Simulation summary

Formula, Case, Method, d_min(N_ads-Ru_surf) [Å]
MeNH2 adsorbed on bare Ru(0001), associative (non-dissociative) adsorption at 0.99 nm⁻², RPBE, 2.27